First-principles data

HSE06 run on trigonal MgBe4Se2S3 (#156) (remark: or more) finished: largest principal hole effective mass (HSE06) = 50 m_0
HSE06 run on orthorhombic Mg3In2AlP3Se3 (#31), carriers: holes (remark: or more) finished: largest principal hole effective mass (HSE06) = 50 m_0